DFT results

an isolated pair of neutral He and Na atoms, lowest electronic state found, relative to the separate atoms by scalar-relativistic ωB97M-V (remark: not checked against measurements) -> potential energy of interaction with the atoms 0.6 Å apart 55.85 eV, potential energy of interaction with the atoms 0.7 Å apart 37.55 eV, potential energy of interaction with the atoms 0.8 Å apart 24.66 eV, potential energy of interaction with the atoms 0.9 Å apart 16.01 eV, potential energy of interaction with the atoms 1 Å apart 10.37 eV, potential energy of interaction with the atoms 1.1 Å apart 6.730 eV
fourth transition state in the aqueous cleavage of the Si-H bond of Si(GeH3)F2-H (a cluster model of SiGe) by F⁻, 3 further explicit waters, etchant at 1 mol/L, associative path; at this point: Si-H breaks and 3 H transfers by ωB97M-V/SMD//B3LYP-D4 -> Wiberg bond index (WBI) for the Si-H bond to the departing group 0.45, IAO-derived charge of the silicon center 1.59 e, IAO-derived partial atomic charge on the H being displaced -0.30 e
As_Al defect 4.4 Å beneath the Al/Ir-terminated (110) surface of IrAl by BEEF-vdW on rescaled rev-vdW-DF2 geometries (remark: the same calculation in rev-vdW-DF2 missed its lab check on pure metals) -> substitution energy E<sub>sub</sub> with AsH<sub>3</sub> gas minus 3/2 H<sub>2</sub> as the As reservoir and solid Al as the Al reservoir 2.75 eV
an isolated pair of neutral F and La atoms, lowest electronic state found, head-on collision, by centre-of-mass energy by scalar-relativistic LDA (remark: not checked against measurements) -> minimum approach distance at an energy of 1000 eV 0.4899 Å
dissociation of gaseous Ir(SiH<sub>3</sub>)(CO) into Ir(SiH<sub>3</sub>) and CO by CCSD(T)//ωB97X-D3(BJ) (remark: not checked against measurements; includes a large, rough spin-orbit shift) -> bond dissociation energy (BDE) at 0 K 2.53 eV
C<sub>2</sub>H<sub>3</sub>⁺ + CH<sub>3</sub> + 2e⁻ channel in electron ionization of gas-phase C<sub>3</sub>H<sub>6</sub>, parent molecule: propene by B2GP-PLYP-D3(BJ)//ωB97X-D3(BJ) (remark: this method's mean absolute error is over its lab check's limit) -> thermochemical threshold E<sub>th</sub>(0 K) 12.82 eV
a-InGaZnO (In:Ga:Zn = 1:2:1), 14 non-hydroxyl O atoms (those within 4 Å of the defect) at interstitial H (charge +1; as a hydroxyl; nearest metals Ga at 2.3 Å, Zn at 2.4 Å, Ga at 2.5 Å, Zn at 2.7 Å and Ga at 2.9 Å) by r2SCAN meta-GGA (remark: not checked against measurements; a learned potential made the glass; without the cell's charged background, about 0.2 eV higher per unit of positive charge) -> average defect-induced change in the initial-state O 1s binding energy of the same atoms 0.06 eV
fcc Cu Σ3(112)[1-10] symmetric tilt GB with Mg solute, substitutional (Cu replaced), solute loading 6.39 atoms per nm² by LAK + Landauer transport (remark: the same calculation in r2SCAN missed its lab check on pure metals' clean boundaries; the solute changed the boundary's structure; may not be converged) -> excess specific resistance relative to the clean boundary 0.052 fΩ m², area-specific resistance 0.161 fΩ m², electron reflection coefficient R (mean) 15.4 %, area-normalized Landauer conductance 0.9526 ×10¹⁵ S/m²
halite-type Al<sub>0.67</sub>Sc<sub>0.33</sub>N with gallium replacing 50% of the host cations, zero pressure, one Ga<sub>24</sub>Sc<sub>16</sub>Al<sub>8</sub>N<sub>48</sub> SQS by r2SCAN meta-GGA (remark: the same calculation in r2SCAN+rVV10 missed its lab check) -> total energy difference with respect to the wurtzite phase 353.9 meV per formula unit
amorphous InGaZnO<sub>4</sub> generated with a cooling rate of 3 K/ps, O atom (bonded to 3 Ga; 3.00 Å from the defect) at an O vacancy holding one H (charge -1; as H on metal; the missing O was bonded to 3 In; nearest metals In at 1.6 Å, In at 2.1 Å, In at 2.2 Å, Ga at 2.9 Å and Ga at 3.5 Å) by HSE06 on r2SCAN geometries (remark: such values missed their lab check; a learned potential made the glass; metals trap two of the electrons, and in HSE06 such forms are almost never as stable as charge +1) -> nuclear quadrupole coupling constant C_Q of ¹⁷O 5.34 MHz
an α-In2Se3-type monolayer of Ga2S3, at -2% biaxial strain, relaxed from a polar start, fourfold metal below and sixfold above by r2SCAN meta-GGA (remark: not checked against measurements) -> unit-cell parameter 3.536 Å, thickness t between the top and bottom planes of atoms 5.97 Å, height of the middle anion above the metals' mean 0.315 Å, OOP 2D polarization (positive when pointing up) -14.46 pC/m, electrostatic potential offset of the upper vacuum from the lower vacuum -1.634 V, mean in-plane 2D stress (positive if tensile) -3.47 N/m
gaseous Ir(O2CH)2⁻, singlet, anion of: bis(formato)iridium by r2SCAN-D4//ωB97X-D3(BJ) (remark: a ground state's spin is unsure) -> electronic energy of the triplet state with respect to the singlet state 0.06 eV
Si(100)-(2×1):H with one H per dimer atom, reaction Si-H* + SiH3(NSi2H6) → Si-NSi2H6* + SiH4, slab cell with a surface area of 1.18 nm² by r2SCAN+rVV10 (remark: this method missed its lab check on barriers; the saddle covers only part of the step) -> E<sub>TS</sub> − E<sub>IS</sub>, with the adsorbed state as initial state (IS) 1.67 eV, energy of the transition state with respect to the separated reactants 1.25 eV
deposition of TaSi<sub>2</sub>(s) from TaI<sub>5</sub>(g) and 13/4 SiH<sub>3</sub>CH<sub>3</sub>(g), releasing 5/4 SiI<sub>4</sub>(g), 13/4 H<sub>2</sub>(g) and 13/4 CH<sub>4</sub>(g) by ωB97M(2) with measured sublimation enthalpies and rev-vdW-DF2's formation energy of the solid (remark: the same calculation in ωB97M-V missed its lab check) -> enthalpy change of the reaction at 298 K -2.32 eV
decomposition of chemisorbed or physisorbed CH<sub>2</sub>CHCCH to surface-bound CH<sub>2</sub>CHCC and H on Al/Rh-terminated RhAl(110) by rev-vdW-DF2 (remark: this method missed its lab check) -> E<sub>TS</sub> − E<sub>IS</sub>, with the adsorbed reactant as initial state 1.21 eV, E<sub>a</sub>,app (from the gas-phase reactant) -1.16 eV
one Cl atom filling a single Si vacancy 5.0 Å beneath the Ni/Si-terminated (010) facet of NiSi, lattice constants ordered b < a < c by r2SCAN+rVV10 on rescaled rev-vdW-DF2 geometries (remark: the same calculation in rev-vdW-DF2 missed its lab check on pure metals) -> energy to replace one silicon atom with chlorine, referred to gaseous HCl less half a molecule of H<sub>2</sub> and to solid silicon 3.23 eV
zinc-blende GaSb in F-43m, #216, Fe dopant on a Ga site (Fe<sub>Ga</sub>) by r2SCAN+rVV10 with HSE06 band edges (remark: an unsure finite-size correction; this method missed its lab check on levels) -> zero-phonon line for electron capture in charge state 0 0.57 eV
zincite (ZnO), F–vacancy pair moving on the O sublattice, path: the lowest for long-range travel within one plane, charge +1 by r2SCAN meta-GGA (remark: a rival form or path lies close; not checked against measurements) -> minimum eigenvalue of ΔP<sub>ij</sub> = P<sub>ij</sub>(saddle) − ⟨P<sub>ij</sub>(ground state)⟩, averaged over orientations, P being the elastic dipole tensor (positive for expansion) 8.4 eV, ΔP<sub>2</sub> (ΔP<sub>1</sub> ≤ ΔP<sub>2</sub> ≤ ΔP<sub>3</sub>), principal values of the saddle-point elastic dipole minus the orientation-averaged ground-state dipole, positive = expansive 9.8 eV, largest eigenvalue of ΔP<sub>ij</sub> = P<sub>ij</sub>(saddle) − ⟨P<sub>ij</sub>(ground state)⟩ averaged over orientations (positive for lattice expansion) 15.4 eV
additional H atom in a-Cu<sub>50</sub>Zr<sub>50</sub>, one cell, most stable site, distances to neighboring Zr atoms 2.02, 2.05, 2.07 and 2.08 Å, without ZPE correction by PBEsol on rescaled r2SCAN geometries (remark: the same calculation in r2SCAN missed its lab check on diffusion barriers; a learned potential made the glass) -> dissolution energy per atom from gaseous H<sub>2</sub> at the most stable site -0.97 eV
silicon dangling bond with two Si neighbors and one O neighbor, near the interface between Si(001) and Al<sub>2</sub>O<sub>3</sub>, 0.6 Å into the Si from interface 1, the upper (001) face of Si against Al2O3, total charge 0, reaction: Si• + H2O → Si-OH + H by LC-ωPBE (remark: one path at one site in one model; the released atom ends up bonded, not free; an end point may not be fully relaxed; more than one step, with one saddle converged; the path dips below its start; not checked against measurements) -> activation energy of the forward reaction 0.54 eV
wurtzite AlP, 180° domain wall, (21-30) wall plane, IDB* model, kink interval 2½ cells, step mechanism: kink motion, biaxial strain (in the plane perpendicular to the polarization axis): -3% by LDA on r2SCAN+rVV10 geometries (remark: not checked against measurements) -> wall energy 290.8 mJ/m², domain-wall motion barrier per unit wall area 186.7 mJ/m²
Ba-doped antipolar orthorhombic Pbca HfO<sub>2</sub> with 3.12% Ba on the cation sites and 1.56% charge-compensating O vacancies on the O sites, coherent with the (001) plane of the polar phase at 0% biaxial strain, in its own most stable orientation, one SQS supercell (Hf<sub>31</sub>BaO<sub>63</sub>) by HSE06 on r2SCAN+rVV10 geometries (remark: not checked against measurements) -> computed energy gap (counting any defect levels) 5.82 eV
gas-phase reaction RhCl(CO)2 + SiH4 → RhH(CO)2 + SiH3Cl by ωB97M(2)//PBE0-D3(BJ) (remark: not checked against measurements) -> enthalpy change of the reaction at 298 K 9.0 kJ/mol
interstitial H in amorphous In-Ga-Sn-Zn oxide (In:Ga:Sn:Zn = 2:1:1:2), H in a hydroxyl, charge state q = -1, hydroxyl O attached to Ga at 1.91 Å and to Zn at 2.13 Å, next O 1.88 Å from this H by r2SCAN meta-GGA (remark: a learned potential made the glass; this method's wavenumbers just missed their lab check) -> ν_O-H (harmonic) 3602 1/cm, O-H bond length 0.971 Å, Q<sub>B</sub>(H) 0.61 e